Computed values

| Compound | Case | Theory | Remark | Initial-state chemical shift of the Ga 1s binding energy from its mean in the defect-free film [eV] | Ga 1s binding energy shift in the initial-state approximation, relative to the same atom without the defect [eV] |
|---|---|---|---|---|---|
| low-density a-InGaZnO4 model with ρ = 5.24 g·cm⁻³ | Ga atom (bonded to 4 O; 3.98 Å from the defect) at interstitial H (charge +1; as a hydroxyl; nearest metals Ga at 2.4 Å, Ga at 2.5 Å, Zn at 2.9 Å, Zn at 3.1 Å and Ga at 3.2 Å) | DFT (r2SCAN) | not checked against measurements; a learned potential made the glass; without the cell's charged background, about 0.2 eV higher per unit of positive charge; with the core hole its sign may differ | 0.02 | 0.12 |